DFT results

Compound	Symmetry	Functional	Energy of formation [eV/atom]
MgPb4Se4S	Immm	PET-MAD-S 1.6 (machine-learned potential)	-0.8
CeTeH	P6₃/mmc	MACE-MPA-0 (machine-learned potential)	-1.1